Calculated properties

At the GGA-PBEsol level, the (11-20) surface of BaFeTeO6 in P312 (7.6 Å film) shows a calculated band-gap energy of 0.0 eV. According to HISS, the (010) surface of Ga<sub>2</sub>MnO<sub>4</sub> in C2/m, monoclinic (6.0 Å film) (remark: not the ground state) has a calculated band-gap energy of 3.5 eV. Experiment gives Al0.5In0.5N (alloy, wurtzite, P63mc) an optical gap of 2.56 eV (film, sputtered on sapphire, degenerate n-type 10^20-10^21 cm-3, Burstein-Moss shifted). At the HSE level, AlInN<sub>2</sub> in P3m1, trigonal shows a calculated band-gap energy of 2.1 eV. At the GW (G0W0@r²SCAN) level, the (010) surface of AlAs<sub>2</sub>Ga<sub>2</sub>P in Imm2, orthorhombic (5.9 Å film) shows a calculated band-gap energy of 1.6 eV. According to HSE, the (10-10) surface of AlCu<sub>2</sub>Ti in P6<sub>3</sub>/mmc, hexagonal (3.5 Å film) has a calculated band-gap energy of 0.0 eV. According to rev-vdW-DF2, a slab model of the (110) surface of Pd<sub>2</sub>SnTi (about 9 Å thick, with Pt for the outermost Pd) has a calculated band-gap energy of 0.0 eV. At the HSE level, Ga<sub>2</sub>OSc<sub>4</sub> in I4/mmm, tetragonal shows a calculated band-gap energy of 0.0 eV. According to SCAN+rVV10, S<sub>2</sub>Ta in R-3m, rhombohedral has a calculated band-gap energy of 0.0 eV. According to HSE, O<sub>16</sub>Pt<sub>4</sub>S<sub>3</sub>Se in Imm2, orthorhombic has a calculated band-gap energy of 1.6 eV. According to HSE, a slab model of the (001) surface of InTi<sub>3</sub> (about 10 Å thick ({10-10} on the underlying hexagonal axes)) has a calculated band-gap energy of 0.0 eV. At the HSE06+D3(BJ) level, a two-dimensional (2D) nanosheet of MoNbSe<sub>3</sub>Te in Pmn2<sub>1</sub>, orthorhombic (1 layer) shows a calculated band-gap energy of 0.0 eV. According to HSE, CsKLi2Cd2O4 in Cm has a calculated band-gap energy of 2.7 eV. At the r²SCAN+rVV10 level, a two-dimensional (2D) nanosheet of Br<sub>2</sub>CdI<sub>2</sub>Pb in C2/m, monoclinic (2 layers) shows a calculated band-gap energy of 3.0 eV. According to HSE, the (001) surface of NiSe in P4<sub>2</sub>/mnm, tetragonal (10.7 Å film) has a calculated band-gap energy of 0.0 eV. According to HSE, HfNb<sub>2</sub>Si<sub>2</sub>Zr in I4mm, tetragonal has a calculated band-gap energy of 0.0 eV. According to DD-RSH-CAM, MgS in Cmc21 has a calculated band-gap energy of 5.4 eV.